DFT results

At the ωB97M-V//ωB97X-D3(BJ) level, the gas-phase dissociation TaCl5(AsH3)⁺ (in loosely held pieces) → TaCl4(AsH3) + Cl⁺ (remark: not checked against measurements; DFT may falsely share the charge between the ion's pieces) shows a dissociation energy (T = 0 K) of 7.27 eV.
According to ωB97M-V//ωB97X-D3(BJ), WBr3⁻(g) → WBr2⁻(g) + Br(g) (remark: not checked against measurements; a ground state's spin is unsure) has a dissociation energy (T = 0 K) of 3.83 eV.
At the ωB97M-V//ωB97X-D3(BJ) level, the gas-phase dissociation Ta(CH2Ph)Cl4⁺ → TaCl4 + CH2Ph⁺ (remark: not checked against measurements) shows a dissociation energy (T = 0 K) of 0.92 eV.
At the ωB97M-V//ωB97X-D3(BJ) level, cleavage of free NHCl⁺ into NCl and H with the charge retained on the H fragment (remark: not checked against measurements; a ground state's spin is unsure) shows a dissociation energy (T = 0 K) of 6.31 eV.
At the ωB97M-V//ωB97X-D3(BJ) level, loss of Br⁻ from gaseous CClBr2I⁻ to give CClBrI (remark: not checked against measurements) shows a dissociation energy (T = 0 K) of 0.74 eV.
At the ωB97M-V//ωB97X-D3(BJ) level, the breakup of the loosely bound anionic complex CHCl3⁻ into free Cl⁻ and neutral CHCl2 in vacuum (remark: not checked against measurements) shows a dissociation energy (T = 0 K) of 0.56 eV.
According to ωB97M-V//ωB97X-D3(BJ), the OH⁻ + Mn(CO)3 fragmentation channel of gas-phase Mn(OH)(CO)3⁻ (remark: not checked against measurements; the double hybrid and the other functionals disagree) has a dissociation energy (T = 0 K) of 3.81 eV.
According to ωB97M-V//ωB97X-D3(BJ), the gas-phase dissociation Al(iPr)Cl2⁻ → Al(iPr)Cl⁻ + Cl (remark: not checked against measurements) has a dissociation energy (T = 0 K) of 4.29 eV.
According to ωB97M-V//ωB97X-D3(BJ), the gas-phase dissociation SiPh(OMe)3⁺ → SiPh(OMe)2 + OCH3⁺ (rearranged) (remark: not checked against measurements) has a dissociation energy (T = 0 K) of 3.77 eV.
At the ωB97M-V//ωB97X-D3(BJ) level, the gas-phase dissociation SrCp⁺ → Sr⁺ + Cp (remark: not checked against measurements) shows a dissociation energy (T = 0 K) of 3.85 eV.
At the ωB97M-V//ωB97X-D3(BJ) level, the gas-phase dissociation Nb(NtBu)(OH)3⁻ → Nb(NtBu)(OH)2 + OH⁻ (remark: not checked against measurements) shows a dissociation energy (T = 0 K) of 3.34 eV.
According to ωB97M-V//ωB97X-D3(BJ), the gas-phase dissociation InMe2(nBu)⁻ → InMe2⁻ + nBu (remark: not checked against measurements) has a dissociation energy (T = 0 K) of 1.60 eV.
At the ωB97M-V//ωB97X-D3(BJ) level, cleavage of free IrClBr2⁺ into IrClBr and Br with the charge retained on the Br fragment (remark: not checked against measurements; a ground state's spin is unsure) shows a dissociation energy (T = 0 K) of 4.10 eV.
At the ωB97M-V//ωB97X-D3(BJ) level, the gas-phase dissociation Zn(OtBu)2⁻ → Zn(OtBu)⁻ + OtBu (remark: not checked against measurements) shows a dissociation energy (T = 0 K) of 2.43 eV.
At the ωB97M-V//ωB97X-D3(BJ) level, the gas-phase dissociation AsCl2(SMe)⁺ → AsCl2 + SMe⁺ (remark: not checked against measurements) shows a dissociation energy (T = 0 K) of 2.50 eV.
At the ωB97M-V//ωB97X-D3(BJ) level, the gas-phase dissociation Fe(chd)(CO)2⁻ → Fe(CO)2⁻ + chd (chd: 1,3-cyclohexadiene) (remark: not checked against measurements; the double hybrid and the other functionals disagree; a ground state's spin is unsure; spin-contaminated) shows a dissociation energy (T = 0 K) of 2.38 eV.